YAuSi (Cmc21) by HSE06 => theoretical VBM–CBM gap 0.00 eV
InGa5Bi6 (C2/m) by r2SCAN => formation energy referenced to the P4/mmm phases of InBi and GaBi 1.266 meV atom⁻¹
KLaSn2O6 (P4/mmm) by HSE06@PBE => theoretical VBM–CBM gap 3.18 eV
Ba₄Pb₂HfO₈ (barium lead hafnium oxide) (I4/mmm, #139) by HSE06 => crystallographic density Dx 7.137 g cm⁻³, average distance from each atom to its closest neighbor 2.396 Å, lattice parameter along the a axis 7.512 Å, c 10.47 Å, Ba–neighbour distance averaged over the 6 closest atoms 2.678 Å, Pb–neighbour distance averaged over the 6 closest atoms 2.676 Å
Ca2Mg5Y (I4/mmm), neutral Ca vacancy, 32-atom cell, from the pure elements by LDA (remark: doubtful: it includes the strain energy of another functional's geometry) => defect formation enthalpy ΔHf 1.66 eV
Ti-Al compound TiAl₂ (I4/mmm, #139), Pb-for-Al substitution, 1/18 substitution by PBEsol => density of states within about 0.4 eV of the Fermi energy 0.619 states/eV per atom
Ni-Al compound Ni₇Al₃ (C2/m, #12) by PBEsol => softest optical mode frequency at q = 0 (negative if unstable) 109.3 cm-1
Pd-Ni compound Pd₄Ni (I4/mmm, #139) by MS1 => magnetic moment 0.47 Bohr magnetons per atom
Y3ScAl4O12 (Pm) by r2SCAN+D3(BJ)-ATM => volume 9.9 Å3/atom
Y2FeC2 (C2/m), (001) surface, 5.6 Å film by HSE06 => magnetic moment 0.51 Bohr magnetons per atom
sodalite-type tetracalcium trialuminate, In-for-Ca substitution, 1/8 substitution by PET-OMat-S (machine-learned potential) => substitutional energy 4.38 eV
As₄In₇P₃ (Imm2, #44), neutral As interstitial, 28 atoms per supercell, pure elements as reference by r2SCAN => defect formation enthalpy ΔHf 2.90 eV
TiRhCo4 (F-43m), neutral Co vacancy, 24-atom cell by optPBE-vdW (remark: doubtful) => density of states within about 0.4 eV of the Fermi energy 1.293 states/eV per atom, spin polarization near the Fermi level -56.10 %, total spin moment per cell 22.34 μB, maximum site-projected spin moment 1.558 μB
K₂LiGaAs₂ (potassium lithium gallium arsenide) (Cmce, #64), Cd-for-Ga substitution, 1/4 substitution by HSE06 (remark: doubtful: it includes the strain energy of another functional's geometry) => substitutional energy 1.18 eV
CsRbK4O2Cl2 (P4/m) by SCAN0 => theoretical VBM–CBM gap 2.66 eV
Co-Cu compound Co₅Cu₂ (R3̄m, #166) by PBEsol => compression modulus 215 GPa